Relaxed structures from a DFT study of an O vacancy near the interface of amorphous ZrO2 on amorphous Al2O3

They can include metastable forms and reference structures, such as a clean host or a free molecule. Learned potentials proposed many of the starting structures, and made any amorphous part.

A periodic cell (Al52O157Zr40), relaxed in r2SCAN:
249
Lattice="11 0 0 0 11 0 0 0 23.5601" pbc="T T T"
O 0.7 4.516 0.13
Al 3.279 7.138 0.071
Zr 0.016 6.564 0.155
Zr 4.618 2.266 0.413
Zr 1.105 9.468 0.365
O 9.605 3.101 0.513
O 3.72 5.409 0.535
O 7.079 7.257 0.514
O 2.304 0.15 0.56
Zr 8.121 1.792 0.816
O 10.085 8.288 1.044
Zr 4.477 9.988 1.03
Zr 8.028 8.927 1.069
O 1.659 7.553 1.261
O 4.372 7.766 1.408
O 8.6 10.937 1.397
O 7.429 4.978 1.59
O 0.851 1.943 1.657
O 6.3 9.827 1.771
Zr 5.344 5.784 1.864
O 4.319 1.076 1.976
O 4.99 3.665 1.997
Zr 10.996 3.806 2.15
O 10.216 5.864 2.108
O 0.756 9.809 2.381
O 6.947 1.604 2.558
O 3.326 9.858 2.692
Zr 2.078 0.582 2.754
O 1.623 4.324 3.043
Zr 10.641 8.047 3.045
O 8.486 8.941 3.12
Zr 2.975 7.918 3.241
Zr 8.273 5.33 3.403
O 3.939 6.127 3.373
O 6.636 6.703 3.356
Zr 7.4 10.784 3.477
Zr 5.187 2.358 3.575
O 9.481 3.592 3.565
O 1.25 7.06 3.898
O 3.341 1.501 4.141
O 9.083 0.729 4.176
O 6.92 3.892 4.204
O 0.974 0.738 4.449
O 9.379 6.948 4.381
O 6.03 9.547 4.469
Zr 2.653 4.981 4.598
O 4.38 3.867 4.694
Zr 7.442 7.938 4.859
Zr 8.343 2.484 5.008
O 10.886 8.952 4.955
O 6.511 1.371 5.077
O 3.435 8.398 5.149
Zr 10.407 10.821 5.507
O 1.779 3.358 5.587
O 8.448 9.681 5.639
O 7.505 5.95 5.656
Zr 2.35 1.391 5.964
Zr 5.804 4.723 5.966
Zr 10.856 7.125 6.046
O 1.543 5.889 6.134
Zr 4.774 9.431 6.173
O 10.041 1.961 6.272
O 10.151 5.151 6.275
O 4.163 0.417 6.418
O 4.108 5.859 6.436
O 7.69 3.44 6.703
O 6.495 8.288 6.658
O 1.295 10.847 6.753
O 4.885 3.226 7.206
Zr 0.708 4.061 7.162
O 1.054 8.069 7.431
Zr 8.467 5.226 7.519
Zr 5.728 1.402 7.552
O 9.33 7.325 7.625
Zr 7.819 9.668 7.585
O 9.927 10.461 7.582
O 7.751 0.802 7.681
Zr 2.808 6.857 7.668
O 1.702 2.304 7.894
O 6.404 5.345 7.92
O 3.742 8.691 7.96
O 5.843 10.291 8.013
Zr 9.552 1.59 8.241
O 10.01 3.695 8.412
Zr 0.774 9.858 8.441
O 1.586 5.295 8.489
Zr 5.043 4.34 9.018
O 4.191 0.973 9.118
O 6.2 2.575 9.331
O 3.985 6.129 9.389
O 0.09 0.78 9.486
O 8.604 5.555 9.543
O 8.379 9.282 9.507
Zr 4.335 9.823 9.604
Zr 2.249 1.784 9.816
O 2.247 10.381 9.819
O 3.272 3.617 9.85
Zr 9.464 7.429 9.897
O 10.935 8.857 10.04
O 8.961 2.121 10.107
O 1.864 7.336 10.096
O 5.892 8.367 10.226
Zr 2.058 5.398 10.486
O 0.817 3.686 10.635
Zr 9.597 4.019 10.605
O 5.741 10.787 10.922
Zr 5.465 1.704 10.952
O 5.612 4.773 10.972
O 10.625 6.042 11.093
Zr 4.867 6.934 11.183
O 3.661 8.764 11.321
Zr 7.355 9.568 11.256
Zr 10.246 0.79 11.418
O 3.6 1.625 11.494
Zr 1.56 8.831 11.483
O 8.441 7.775 11.587
O 1.259 1.415 11.775
O 8.197 0.406 11.939
O 8.284 4.364 12.152
O 3.239 6.024 12.157
O 10.169 2.657 12.27
O 10.975 10.079 12.311
Al 0.865 3.163 12.366
Al 6.556 4.446 12.385
O 6.165 2.554 12.733
Al 10.767 6.268 12.868
Al 2.695 1.223 12.962
O 1.127 7.447 13.016
Al 7.445 7.205 13.102
O 0.69 4.779 13.188
O 7.058 9.075 13.212
O 2.143 10.486 13.423
Al 8.258 1.352 13.492
O 2.202 2.906 13.551
O 9.146 6.274 13.7
O 4.26 0.705 13.802
Al 2.761 6.661 13.794
O 9.851 0.7 13.911
O 6.696 4.675 14.136
Al 0.36 10.646 14.065
Al 8.481 4.59 14.204
O 3.557 8.244 14.174
Al 5.581 1.736 14.259
O 8.667 2.825 14.438
Al 3.614 10.064 14.441
O 6.96 0.614 14.498
O 4.406 5.916 14.621
Al 1.534 4.11 14.83
Al 6.867 9.827 14.793
O 6.776 7.301 14.964
O 0.881 1.202 15.087
Al 10.262 2.126 15.107
O 1.971 5.853 15.23
Al 4.937 7.589 15.179
Al 5.427 4.707 15.338
O 5.223 9.557 15.415
O 10.841 9.649 15.425
O 5.214 2.898 15.549
O 10.831 3.855 15.478
O 8.208 9.283 15.812
O 8.467 5.196 16
O 3.095 10.838 15.959
Al 8.191 7.408 16.1
Al 2.205 1.361 16.235
O 2.387 3.216 16.168
O 9.957 7.124 16.4
O 9.653 1.256 16.52
Al 10.243 5.215 16.621
Al 9.353 10.454 16.555
Al 0.063 8.469 16.711
O 4.326 7.395 16.84
Al 2.277 6.277 16.976
O 5.865 4.941 17.082
Al 4.364 10.349 17.183
Al 5.506 2.446 17.312
O 1.638 7.939 17.342
O 5.315 0.774 17.461
O 7.251 2.88 17.524
Al 7.65 4.684 17.516
O 0.726 5.531 17.523
O 7.365 7.209 17.686
O 8.031 0.01 17.814
Al 8.512 1.69 17.762
O 10.347 9.711 17.835
O 2.485 1.569 17.94
Al 2.535 3.412 17.96
Al 5.614 7.652 17.997
O 9.605 4.395 18.134
O 3.196 5.203 18.063
O 5.549 9.378 18.192
O 2.984 10.096 18.389
O 4.404 3.19 18.579
Al 4.901 5.007 18.644
Al 2.146 8.679 18.876
Al 6.898 10.262 18.897
O 1.164 3.566 19.133
Al 0.149 5.065 19.209
O 9.121 2.087 19.335
O 7.616 5.143 19.251
Al 2.673 0.524 19.448
O 5.307 6.614 19.362
Al 10.688 10.395 19.437
Al 8.008 6.987 19.458
O 0.845 0.657 19.734
O 9.737 6.885 19.658
O 7.661 8.871 19.707
Al 8.812 3.869 19.789
O 0.694 9.01 19.846
O 1.128 6.26 20.151
O 3.055 7.933 20.158
O 6.685 0.447 20.274
Al 0.979 2.329 20.388
O 5.334 4.455 20.448
O 2.733 2.015 20.476
Al 3.964 3.228 20.573
Al 0.014 7.571 20.598
O 9.439 10.808 20.58
Al 8.246 1.301 20.72
O 10.258 4.264 20.744
O 3.733 10.648 20.759
Al 2.689 6.324 20.997
O 7.829 3.072 21.067
Al 5.705 6.101 21.18
O 7.258 6.97 21.177
O 2.967 4.539 21.332
Al 5.26 0.303 21.443
Al 7.233 8.707 21.41
Al 3.951 8.892 21.384
O 5.052 2.241 21.589
O 5.648 9.378 21.704
Al 6.362 3.481 21.85
O 4.308 6.964 21.939
O 0.416 2.415 22.091
O 0.056 8.083 22.302
Al 9.495 10.641 22.334
O 8.425 1.021 22.488
Al 10.318 3.86 22.549
O 6.349 5.089 22.603
O 1.931 6.359 22.646
O 8.383 9.298 22.6
O 9.385 5.51 22.942
O 3.094 8.931 23.035
Al 2.463 4.552 23.101
O 0.036 10.968 23.074
O 5.092 0.367 23.222
O 2.734 2.78 23.421
Al 1.246 1.535 23.482
O 6.565 2.719 23.503
Al 7.722 5.717 23.524

A periodic cell (Al52O157Zr40, charge +1, net moment 1 μB), relaxed in r2SCAN:
249
Lattice="11 0 0 0 11 0 0 0 23.5601" pbc="T T T"
O 0.692 4.507 0.126
Zr 0.011 6.554 0.149
Al 3.272 7.131 0.069
Zr 4.607 2.264 0.415
Zr 1.101 9.461 0.362
O 9.599 3.093 0.507
O 3.714 5.407 0.539
O 7.064 7.241 0.507
O 2.304 0.146 0.561
Zr 8.112 1.8 0.812
O 10.083 8.278 1.049
Zr 4.464 9.983 1.016
Zr 8.031 8.891 1.065
O 1.649 7.548 1.268
O 4.365 7.771 1.4
O 8.565 10.936 1.425
O 7.437 4.977 1.584
O 0.837 1.93 1.654
O 6.293 9.797 1.748
Zr 5.352 5.79 1.856
O 4.332 1.082 1.984
O 4.994 3.677 1.99
Zr 10.992 3.793 2.142
O 10.22 5.855 2.109
O 0.768 9.799 2.381
O 6.963 1.636 2.603
O 3.339 9.87 2.696
Zr 2.074 0.583 2.753
O 1.626 4.302 3.034
Zr 10.668 8.027 3.045
O 8.494 8.941 3.12
Zr 2.984 7.928 3.232
Zr 8.288 5.341 3.391
O 3.949 6.146 3.364
O 6.653 6.703 3.364
Zr 7.401 10.779 3.388
Zr 5.167 2.395 3.581
O 9.485 3.579 3.563
O 1.282 7.019 3.898
O 3.312 1.548 4.132
O 6.942 3.928 4.213
O 9.017 0.684 4.26
O 0.959 0.739 4.446
O 9.409 6.955 4.387
O 6.083 9.613 4.488
Zr 2.635 5.01 4.567
O 4.384 3.921 4.677
Zr 7.469 7.95 4.877
O 10.961 8.949 4.942
Zr 8.356 2.495 5.018
O 3.45 8.417 5.145
O 6.43 1.494 5.181
Zr 10.417 10.798 5.527
O 1.795 3.402 5.615
O 7.542 5.981 5.685
O 8.556 9.545 5.713
Zr 5.816 4.781 5.944
Zr 2.319 1.415 5.956
Zr 10.893 7.151 6.068
O 1.59 5.921 6.162
Zr 4.777 9.468 6.157
O 10.072 1.977 6.269
O 10.194 5.171 6.282
O 4.123 0.441 6.399
O 4.16 5.941 6.417
O 7.723 3.451 6.715
O 6.488 8.325 6.67
O 1.287 10.856 6.758
O 4.88 3.311 7.179
Zr 0.748 4.12 7.196
Zr 5.805 1.471 7.362
Zr 8.503 5.235 7.524
O 1.104 8.094 7.454
O 7.815 0.8 7.561
Zr 2.88 6.905 7.646
Zr 7.828 9.684 7.599
O 9.94 10.465 7.608
O 9.393 7.308 7.685
O 1.645 2.327 7.91
O 6.441 5.372 7.927
O 3.772 8.748 7.974
O 5.85 10.396 7.965
Zr 9.564 1.616 8.228
O 10.044 3.725 8.424
O 1.544 5.454 8.547
Zr 0.765 9.878 8.45
Zr 5.145 4.306 8.998
O 4.17 1.112 9.095
O 6.279 2.498 9.134
O 4.068 6.101 9.388
O 0.034 0.773 9.519
O 8.399 9.277 9.532
Zr 4.339 10.07 9.517
O 8.609 5.553 9.561
O 2.243 10.52 9.726
Zr 2.204 1.792 9.82
O 3.278 3.655 9.77
Zr 9.476 7.418 9.902
O 8.94 2.165 10.106
O 0.063 8.732 10.065
O 5.783 8.478 10.215
O 2.275 7.406 10.357
Zr 2.151 5.293 10.478
O 0.875 3.647 10.636
Zr 9.63 4.036 10.596
Zr 5.444 1.859 10.848
O 5.808 10.922 10.83
O 5.648 4.091 11.025
Zr 4.357 7.341 11.049
O 10.676 6.049 11.078
Zr 7.292 9.58 11.233
Zr 10.175 0.83 11.445
O 3.625 9.196 11.426
O 3.597 1.675 11.491
O 8.343 7.708 11.564
Zr 1.524 8.956 11.62
O 1.238 1.387 11.8
O 8.205 0.355 11.942
O 8.322 4.427 12.165
O 3.285 5.902 12.2
O 10.17 2.71 12.254
O 10.895 10.078 12.331
Al 0.875 3.145 12.383
Al 6.644 4.093 12.41
O 6.403 2.296 12.826
Al 2.694 1.21 12.948
Al 10.825 6.267 12.853
O 1.158 7.46 13.029
O 0.708 4.771 13.188
Al 7.635 7.308 13.196
O 7.1 9.079 13.221
O 2.084 10.46 13.418
Al 8.136 1.369 13.482
O 2.197 2.879 13.569
O 9.19 6.322 13.702
O 4.228 0.66 13.81
Al 2.805 6.583 13.811
O 9.803 0.758 13.873
O 6.682 4.729 14.038
O 3.57 8.207 14.112
Al 0.293 10.682 14.079
Al 8.49 4.619 14.193
Al 5.58 1.61 14.334
O 8.622 2.852 14.437
Al 3.577 10.023 14.424
O 6.979 0.542 14.604
O 4.415 5.918 14.65
Al 1.524 4.079 14.845
Al 6.868 9.779 14.832
O 6.809 7.289 14.929
O 0.833 1.197 15.098
Al 10.204 2.135 15.097
O 1.972 5.819 15.239
Al 4.938 7.587 15.177
Al 5.449 4.699 15.305
O 5.204 9.513 15.396
O 10.787 9.65 15.415
O 5.233 2.906 15.493
O 10.802 3.86 15.463
O 8.195 9.235 15.856
O 3.034 10.771 15.946
O 8.438 5.22 15.985
Al 8.191 7.377 16.141
Al 2.172 1.32 16.238
O 2.369 3.18 16.175
O 9.959 7.111 16.412
O 9.607 1.245 16.506
Al 10.23 5.208 16.621
Al 9.324 10.443 16.567
Al 0.052 8.473 16.704
O 4.338 7.412 16.841
Al 2.247 6.252 16.984
O 5.86 4.92 17.062
Al 4.337 10.329 17.167
O 5.26 0.788 17.293
Al 5.485 2.457 17.274
O 1.626 7.926 17.331
O 7.23 2.866 17.515
Al 7.644 4.662 17.515
O 0.707 5.51 17.53
O 7.344 7.196 17.702
Al 8.484 1.674 17.763
O 10.343 9.712 17.833
O 8.013 10.993 17.829
O 2.465 1.537 17.942
Al 2.526 3.382 17.963
Al 5.602 7.668 18.018
O 9.57 4.376 18.112
O 3.185 5.189 18.058
O 5.55 9.401 18.198
O 2.98 10.079 18.393
O 4.394 3.174 18.563
Al 4.892 4.998 18.63
Al 2.134 8.662 18.87
Al 6.92 10.225 18.932
O 1.149 3.549 19.129
Al 0.136 5.051 19.216
O 9.099 2.074 19.332
O 7.597 5.121 19.252
O 5.297 6.604 19.363
Al 10.681 10.383 19.44
Al 2.661 0.505 19.455
Al 7.995 6.954 19.473
O 9.728 6.851 19.658
O 7.659 8.834 19.731
O 0.837 0.639 19.751
Al 8.796 3.851 19.787
O 0.68 8.99 19.839
O 1.119 6.245 20.151
O 3.045 7.921 20.154
O 6.675 0.435 20.274
Al 0.972 2.316 20.388
O 5.324 4.44 20.438
O 2.727 2.006 20.469
Al 3.955 3.219 20.572
Al 0.001 7.554 20.594
O 9.423 10.793 20.576
Al 8.236 1.29 20.726
O 10.246 4.249 20.735
O 3.725 10.637 20.762
Al 2.679 6.314 20.997
O 7.825 3.06 21.079
Al 5.686 6.082 21.181
O 7.248 6.939 21.195
O 2.961 4.53 21.335
Al 5.25 0.293 21.444
Al 7.22 8.676 21.434
Al 3.941 8.881 21.381
O 5.042 2.231 21.59
O 5.639 9.365 21.71
Al 6.35 3.467 21.847
O 4.298 6.957 21.939
O 0.407 2.405 22.09
O 0.04 8.073 22.298
Al 9.491 10.625 22.327
O 8.42 1.004 22.495
Al 10.312 3.851 22.541
O 6.324 5.07 22.609
O 1.923 6.354 22.648
O 8.379 9.284 22.609
O 9.38 5.501 22.935
O 3.081 8.925 23.033
Al 2.458 4.547 23.104
O 0.026 10.958 23.079
O 5.087 0.365 23.223
O 2.724 2.775 23.425
Al 1.239 1.527 23.479
O 6.558 2.708 23.506
Al 7.713 5.701 23.507

A periodic cell (Al52O157Zr40, charge +2), relaxed in r2SCAN:
249
Lattice="11 0 0 0 11 0 0 0 23.5601" pbc="T T T"
O 0.693 4.503 0.133
Al 3.262 7.127 0.101
Zr 0.004 6.551 0.152
Zr 4.611 2.243 0.426
Zr 1.104 9.454 0.378
O 9.604 3.083 0.516
O 7.066 7.257 0.478
O 2.306 0.134 0.582
O 3.709 5.4 0.556
Zr 8.128 1.776 0.842
O 10.085 8.277 1.044
Zr 8.028 8.901 1.077
Zr 4.47 9.973 1.057
O 1.649 7.537 1.283
O 4.363 7.761 1.429
O 8.59 10.919 1.432
O 7.425 4.984 1.577
O 0.839 1.924 1.662
O 6.301 9.805 1.779
Zr 5.338 5.771 1.87
O 4.336 1.055 1.992
O 4.991 3.65 2.001
Zr 10.997 3.787 2.145
O 10.206 5.852 2.108
O 0.755 9.793 2.392
O 6.968 1.598 2.619
O 3.328 9.848 2.734
Zr 2.069 0.571 2.765
O 1.631 4.304 3.031
Zr 10.641 8.033 3.045
O 8.491 8.918 3.127
Zr 2.967 7.909 3.268
Zr 8.287 5.325 3.38
O 3.935 6.125 3.377
O 6.641 6.686 3.37
Zr 7.41 10.751 3.461
Zr 5.178 2.353 3.582
O 9.486 3.577 3.562
O 1.24 7.039 3.929
O 3.316 1.522 4.137
O 9.058 0.711 4.215
O 6.94 3.902 4.21
O 9.388 6.937 4.39
O 0.962 0.723 4.459
O 6.031 9.548 4.478
Zr 2.659 4.955 4.576
O 4.393 3.868 4.69
Zr 7.449 7.916 4.874
Zr 8.356 2.487 5.01
O 10.897 8.941 4.961
O 6.463 1.429 5.176
O 3.41 8.354 5.212
Zr 10.401 10.804 5.519
O 1.784 3.352 5.604
O 7.528 5.954 5.693
O 8.459 9.638 5.654
Zr 2.33 1.38 5.964
Zr 5.818 4.737 5.955
Zr 10.902 7.113 6.031
O 1.58 5.868 6.14
Zr 4.774 9.431 6.16
O 10.052 1.955 6.287
O 10.173 5.143 6.273
O 4.136 0.401 6.38
O 4.153 5.896 6.379
O 7.7 3.426 6.717
O 6.495 8.289 6.675
O 1.277 10.836 6.765
O 4.877 3.274 7.199
Zr 0.72 4.072 7.167
Zr 5.788 1.439 7.392
O 1.089 8.058 7.435
Zr 8.49 5.211 7.521
O 7.791 0.777 7.636
Zr 2.873 6.881 7.587
Zr 7.819 9.661 7.585
O 9.914 10.426 7.592
O 9.377 7.295 7.68
O 1.639 2.305 7.916
O 6.429 5.343 7.946
O 3.776 8.702 8.011
O 5.837 10.348 7.964
Zr 9.546 1.593 8.251
O 10.029 3.694 8.415
Zr 0.736 9.844 8.43
O 1.519 5.41 8.524
O 4.127 1.074 9.026
Zr 5.145 4.274 9.028
O 6.249 2.465 9.183
O 4 6.059 9.312
O 10.995 0.729 9.526
O 8.368 9.2 9.529
Zr 4.319 10.085 9.507
O 8.629 5.529 9.559
O 2.209 10.488 9.719
Zr 2.223 1.758 9.808
O 3.271 3.631 9.838
Zr 9.463 7.39 9.878
O 8.94 2.166 10.142
O 0.026 8.722 10.068
O 2.231 7.4 10.304
O 5.773 8.403 10.315
Zr 2.096 5.261 10.432
O 0.855 3.612 10.609
Zr 9.673 4.024 10.588
O 5.827 10.892 10.777
Zr 5.527 1.837 10.944
Zr 4.214 7.323 10.93
O 5.705 4.203 11.027
O 10.736 6.046 11.051
Zr 7.288 9.543 11.221
O 3.579 9.194 11.406
Zr 10.156 0.832 11.462
O 3.653 1.573 11.482
O 8.3 7.617 11.594
Zr 1.496 8.991 11.592
O 1.268 1.374 11.782
O 8.229 0.266 11.934
O 8.449 4.521 12.18
O 3.37 5.952 12.186
O 10.2 2.708 12.283
O 10.878 10.065 12.347
Al 0.912 3.114 12.367
Al 6.785 4.061 12.35
O 6.659 2.304 12.618
Al 10.924 6.256 12.822
Al 2.735 1.201 12.947
O 1.227 7.465 13.013
O 0.816 4.769 13.132
O 7.132 9.047 13.229
Al 7.921 7.415 13.322
O 2.075 10.457 13.397
Al 8.059 1.401 13.459
O 2.229 2.856 13.56
O 9.345 6.359 13.752
Al 2.853 6.601 13.807
O 4.223 0.648 13.889
O 9.76 0.759 13.874
O 6.752 4.834 13.93
O 3.611 8.219 14.13
Al 0.275 10.692 14.071
Al 8.555 4.633 14.175
Al 3.526 10.002 14.405
O 8.607 2.87 14.452
O 6.981 0.524 14.613
O 4.486 5.978 14.649
Al 1.562 4.061 14.823
Al 6.918 9.765 14.828
O 6.898 7.301 14.919
Al 5.421 1.293 14.977
O 0.821 1.198 15.076
Al 10.185 2.144 15.063
Al 5.546 4.746 15.229
O 2.027 5.802 15.228
Al 4.98 7.627 15.209
O 5.297 3 15.432
O 10.81 3.89 15.402
O 5.242 9.547 15.4
O 10.803 9.655 15.418
O 8.236 9.237 15.865
O 2.968 10.694 15.949
O 8.447 5.239 15.981
Al 2.14 1.284 16.242
O 2.359 3.145 16.176
Al 8.226 7.385 16.201
O 9.986 7.116 16.446
O 9.643 1.266 16.511
Al 10.242 5.2 16.609
Al 9.359 10.465 16.559
Al 0.078 8.484 16.715
O 5.185 0.922 16.773
O 4.432 7.502 16.877
Al 2.224 6.223 16.983
O 5.891 4.879 17.054
Al 4.343 10.321 17.11
Al 5.504 2.623 17.225
O 1.656 7.915 17.328
O 7.253 2.844 17.531
Al 7.686 4.639 17.516
O 0.709 5.485 17.528
O 7.364 7.233 17.734
O 8.025 0.016 17.827
Al 8.536 1.688 17.779
O 10.363 9.73 17.835
O 2.513 1.5 17.937
Al 2.55 3.356 17.96
O 3.212 5.188 18.032
O 9.57 4.345 18.087
Al 5.655 7.772 18.077
O 5.619 9.546 18.182
O 3.047 10.072 18.401
O 4.414 3.161 18.544
Al 4.913 5.041 18.626
Al 2.177 8.654 18.867
Al 7.026 10.224 18.997
O 1.169 3.536 19.118
Al 0.16 5.043 19.225
O 7.618 5.114 19.247
O 9.129 2.076 19.357
O 5.332 6.645 19.372
Al 2.677 0.493 19.477
Al 8.017 6.927 19.499
Al 10.706 10.378 19.451
O 9.753 6.829 19.655
O 0.859 0.636 19.758
Al 8.816 3.851 19.8
O 7.673 8.8 19.77
O 0.709 8.981 19.822
O 1.15 6.241 20.14
O 3.068 7.92 20.166
O 6.696 0.454 20.282
Al 0.99 2.317 20.396
O 5.317 4.457 20.412
O 2.748 2.013 20.458
Al 3.967 3.231 20.593
Al 0.027 7.546 20.589
O 9.43 10.782 20.572
O 10.272 4.247 20.732
Al 8.261 1.303 20.751
O 3.733 10.636 20.781
Al 2.693 6.314 21.02
O 7.844 3.071 21.095
Al 5.687 6.075 21.196
O 7.27 6.902 21.219
O 2.967 4.528 21.353
Al 3.949 8.875 21.408
Al 5.265 0.282 21.46
Al 7.229 8.636 21.481
O 5.058 2.233 21.596
O 5.655 9.357 21.695
Al 6.372 3.448 21.882
O 4.305 6.952 21.956
O 0.417 2.401 22.093
O 0.044 8.064 22.29
Al 9.505 10.615 22.332
O 8.444 1.001 22.506
Al 10.316 3.843 22.552
O 6.311 5.052 22.618
O 8.39 9.282 22.618
O 1.923 6.351 22.659
O 9.377 5.487 22.933
Al 2.458 4.538 23.121
O 3.089 8.918 23.053
O 0.045 10.95 23.069
O 5.085 0.342 23.232
O 2.73 2.762 23.43
Al 1.243 1.516 23.489
O 6.569 2.68 23.525
Al 7.707 5.707 23.499

A periodic cell (Al52O157Zr40, charge +2), relaxed in r2SCAN:
249
Lattice="11 0 0 0 11 0 0 0 23.5601" pbc="T T T"
O 0.711 4.509 0.103
Zr 0.015 6.534 0.18
Zr 1.121 9.47 0.299
Zr 4.608 2.243 0.428
O 2.322 0.141 0.499
O 9.607 3.082 0.51
O 3.827 5.366 0.504
O 6.96 7.186 0.505
Zr 8.103 1.797 0.807
O 9.884 8.159 1.008
Zr 7.93 8.852 1.044
Zr 4.413 9.997 1.03
O 1.381 7.63 1.444
O 4.315 7.737 1.436
O 8.499 10.912 1.395
O 0.842 1.917 1.621
O 7.449 4.943 1.574
O 6.219 9.764 1.784
Zr 5.399 5.737 1.895
O 4.307 1.032 1.988
O 4.99 3.632 2.031
Zr 10.988 3.769 2.143
O 10.2 5.747 2.084
O 0.587 9.947 2.244
O 6.946 1.625 2.597
Zr 2.006 0.576 2.744
O 3.189 9.81 2.662
Zr 10.652 8.152 2.921
O 1.665 4.281 2.979
O 8.473 8.961 3.105
Zr 2.981 7.865 3.244
Zr 8.345 5.339 3.366
O 3.96 6.091 3.381
O 6.689 6.687 3.354
Zr 7.393 10.768 3.364
Zr 5.161 2.325 3.6
O 9.523 3.567 3.611
O 1.223 7.02 3.944
O 3.292 1.507 4.134
O 6.978 3.938 4.214
O 8.975 0.666 4.299
O 9.457 6.97 4.317
O 0.929 0.73 4.449
Zr 2.698 4.865 4.54
O 6.098 9.626 4.51
O 4.422 3.84 4.728
O 0.002 9.034 4.813
Zr 7.499 7.941 4.875
Zr 8.347 2.5 5.046
O 3.447 8.376 5.143
O 6.414 1.526 5.213
O 1.724 3.328 5.579
Zr 10.381 10.792 5.551
O 7.588 6 5.698
Zr 0.131 7.135 5.758
O 8.602 9.461 5.769
Zr 2.307 1.368 5.96
Zr 5.882 4.752 5.955
O 1.699 5.822 6.101
Zr 4.793 9.43 6.164
O 10.074 1.979 6.297
O 4.134 0.398 6.414
O 10.236 5.396 6.441
O 4.236 5.925 6.418
O 7.768 3.509 6.727
O 6.467 8.288 6.652
O 1.271 10.82 6.762
O 4.931 3.29 7.2
Zr 0.722 4.09 7.176
Zr 5.813 1.411 7.387
O 1.046 8.014 7.373
O 7.809 0.746 7.56
Zr 8.496 5.32 7.581
Zr 2.912 6.851 7.598
O 9.933 10.429 7.636
Zr 7.868 9.515 7.675
O 1.674 2.328 7.907
O 6.446 5.382 7.952
O 8.942 7.513 7.972
O 3.745 8.704 7.991
O 5.856 10.323 8.008
Zr 9.521 1.592 8.244
O 10.046 3.715 8.427
Zr 0.736 9.799 8.424
O 1.583 5.387 8.517
Zr 5.173 4.282 8.995
O 4.156 1.097 9.084
O 6.275 2.459 9.163
O 4.042 6.065 9.338
O 0.016 0.763 9.524
Zr 4.322 10.083 9.5
O 8.611 5.522 9.624
O 8.413 9.439 9.723
O 2.21 10.502 9.678
Zr 2.164 1.737 9.808
O 3.314 3.615 9.826
Zr 9.364 7.449 9.991
O 8.93 2.163 10.128
O 0.025 8.705 10.073
O 2.235 7.379 10.304
O 5.749 8.463 10.305
Zr 2.144 5.228 10.435
O 0.879 3.603 10.626
Zr 9.65 4.025 10.601
Zr 5.391 1.878 10.868
Zr 4.206 7.348 10.95
O 5.739 10.934 10.877
O 5.7 4.117 11.037
O 10.675 6.048 11.09
Zr 7.22 9.633 11.305
Zr 10.134 0.818 11.447
O 3.539 9.203 11.396
O 3.548 1.607 11.479
O 8.127 7.626 11.628
Zr 1.467 8.965 11.611
O 1.203 1.34 11.815
O 8.164 0.402 11.99
O 8.37 4.444 12.212
O 3.369 5.939 12.18
O 10.177 2.7 12.269
Al 0.887 3.104 12.382
Al 6.701 4.041 12.417
O 10.844 10.044 12.359
O 6.377 2.294 12.845
Al 10.905 6.243 12.844
Al 2.673 1.172 12.954
O 1.216 7.45 13.019
O 0.787 4.755 13.155
O 7.174 9.14 13.318
Al 7.893 7.475 13.372
O 2.064 10.435 13.429
Al 8.132 1.384 13.524
O 2.215 2.848 13.562
O 9.304 6.365 13.738
O 4.221 0.645 13.818
Al 2.852 6.597 13.808
O 9.79 0.755 13.902
O 6.701 4.775 14.003
O 3.625 8.22 14.093
Al 0.28 10.681 14.091
Al 8.513 4.637 14.188
Al 5.554 1.619 14.354
Al 3.569 10.019 14.433
O 8.623 2.869 14.458
O 4.465 5.954 14.628
O 6.973 0.591 14.663
Al 1.556 4.07 14.832
O 6.877 7.276 14.916
Al 6.878 9.849 14.916
O 0.838 1.196 15.091
Al 10.214 2.146 15.101
O 2.013 5.816 15.229
Al 4.967 7.612 15.195
Al 5.484 4.721 15.291
O 10.819 3.882 15.435
O 5.22 9.514 15.425
O 10.786 9.649 15.431
O 5.235 2.941 15.482
O 8.208 9.237 15.895
O 8.45 5.235 15.982
O 3.02 10.748 15.955
Al 2.17 1.311 16.241
O 2.373 3.17 16.17
Al 8.208 7.381 16.199
O 9.968 7.12 16.444
O 9.634 1.26 16.519
Al 10.241 5.207 16.622
Al 9.35 10.458 16.585
Al 0.063 8.48 16.727
O 4.361 7.42 16.845
Al 2.246 6.251 16.983
O 5.879 4.935 17.052
O 5.252 0.796 17.23
Al 4.331 10.333 17.177
Al 5.487 2.464 17.258
O 1.641 7.929 17.34
O 7.232 2.868 17.517
Al 7.657 4.659 17.517
O 0.708 5.523 17.539
O 7.342 7.199 17.723
O 8.016 0.008 17.818
Al 8.496 1.688 17.762
O 2.455 1.532 17.943
O 10.358 9.721 17.852
Al 2.53 3.377 17.959
O 3.186 5.191 18.049
Al 5.605 7.679 18.038
O 9.566 4.367 18.099
O 5.554 9.416 18.213
O 2.986 10.082 18.413
O 4.39 3.17 18.533
Al 4.889 4.991 18.61
Al 2.137 8.666 18.883
Al 6.937 10.233 18.929
O 1.151 3.563 19.12
Al 0.138 5.068 19.231
O 9.12 2.066 19.332
O 7.612 5.125 19.258
O 5.295 6.593 19.357
Al 2.651 0.517 19.462
Al 8.028 6.954 19.472
Al 10.683 10.385 19.463
O 9.761 6.837 19.653
O 7.694 8.842 19.708
O 0.833 0.645 19.761
Al 8.803 3.841 19.785
O 0.685 8.989 19.857
O 1.121 6.236 20.213
O 3.045 7.921 20.172
O 6.678 0.443 20.264
Al 0.957 2.332 20.379
O 5.319 4.42 20.41
O 2.716 2.025 20.464
Al 3.946 3.228 20.585
Al 0.009 7.557 20.621
O 9.417 10.783 20.592
Al 8.246 1.284 20.721
O 10.251 4.239 20.73
O 3.713 10.659 20.776
Al 2.688 6.318 21.024
O 7.825 3.043 21.064
Al 5.738 6.053 21.131
O 7.272 6.952 21.173
Al 5.257 0.301 21.443
O 2.965 4.545 21.359
Al 7.221 8.686 21.398
Al 3.95 8.914 21.355
O 5.033 2.224 21.594
O 5.644 9.376 21.659
Al 6.354 3.442 21.837
O 4.367 6.945 21.901
O 0.408 2.404 22.084
O 0.077 8.078 22.326
Al 9.463 10.616 22.349
O 8.409 1.007 22.495
Al 10.318 3.851 22.541
O 6.374 5.05 22.549
O 8.337 9.28 22.61
O 2.006 6.401 22.74
O 9.383 5.496 22.927
O 3.135 8.889 23.039
Al 2.486 4.548 23.129
O 0.02 10.948 23.052
O 5.102 0.347 23.228
O 2.738 2.774 23.429
Al 1.252 1.527 23.451
O 6.548 2.708 23.509
Al 7.715 5.684 23.498
Al 3.505 7.086 23.522
